the oxygen vacancy (V_O) close to the interface of SnO(001) with amorphous Al₂O₃ (2.7 Å into the SnO from interface 1) was studied in HSE06+D3(BJ) (remark: one site in one model; one charge is only metastable; includes a wider rearrangement of the stack; an unsure charge correction; this method missed its lab check), where its Fermi level position above the SnO VBM where the stable charge state changes between +2 and +1 equals 1.15 eV and its Fermi level position above the SnO VBM where the stable charge state changes between +1 and 0 equals 1.78 eV.